Compound; Space group; Functional; Mean atomic volume [Å^3/atom]
GaYSc3N5; Cmcm; PET-MAD-S 1.6 (machine-learned potential); 11.7